Computed values

- amorphous HfO$_2$ surface bearing 6.7 OH groups per nm², reaction [C6H4FN]H* + Hf(NMe2)4 → [C6H4FN]Hf(NMe2)3* + HNMe2 (Hf(NMe2)4 = tetrakis(dimethylamido)hafnium) at a full inhibitor layer of FC6H4NH2 (bound by FC6H4NH2 + OH* → C6H5NF* + H2O; 3.3 per nm²), less one molecule per cell,, surface cell area 1.19 nm²: r2SCAN+rVV10 (remark: not checked against measurements; one patch of a glass that a learned potential made) transition-state energy (relative to the separated reactants) -0.26 eV, activation barrier (from the adsorbed state) 0.93 eV
- bare (111) face of copper, reaction [C4H11O3Si]H* + Hf(NMe2)4 → [C4H11O3Si]Hf(NMe2)3* + HNMe2 (Hf(NMe2)4 = tetrakis(dimethylamido)hafnium) at a full inhibitor layer of butyltrihydroxysilane (bound by Si(nBu)(OH)3 → SiC4H11O3* + ½ H2; 5.4 per nm²), A = 1.48 nm², P = 10 Pa: transition-state theory on r2SCAN+rVV10 (remark: not checked against measurements; from a constrained structure, not a true saddle; the final products' energy is unknown; the reference layer relaxed to a lower form; with estimated vibrations) log10 of the net rate per site in s⁻¹, ignoring competing reactions (150 °C) -55.1, log10 of the net rate per site in s⁻¹, ignoring competing reactions (250 °C) -45.6, log10 of the net rate per site in s⁻¹, ignoring competing reactions (350 °C) -39.1
- amorphous SiO$_2$ surface bearing 4.1 OH groups per nm², dicarbonyl(methylcyclopentadienyl)(nitrosyl)molybdenum adsorbed on a full inhibitor layer of bis(dimethylamino)dimethylsilane (bound by SiMe2(NMe2)2 + H* → SiC4H12N* + C2H7N; 2.1 per nm²), less one molecule per cell,, A = 1.45 nm², P = 10 Pa: transition-state theory on rev-vdW-DF2//r2SCAN+rVV10 (remark: not checked against measurements; one patch of a glass that a learned potential made; the reference layer relaxed to a lower form; the slab has a lower form; with estimated vibrations) log10 of the equilibrium fractional coverage by the intact molecule, ignoring reactions (250 °C) -8.5
- (110)-oriented W with a (2×1) superstructure of O in threefold hollows (one O per two surface W atoms), HfCl4 adsorbed on a full inhibitor layer of butanethiol (bound by BuSH → C4H9S* + ½ H2; 5.3 per nm²), surface cell area 1.70 nm²: rev-vdW-DF2//r2SCAN+rVV10 (remark: not checked against measurements) molecular adsorption energy (negative if bound) -0.33 eV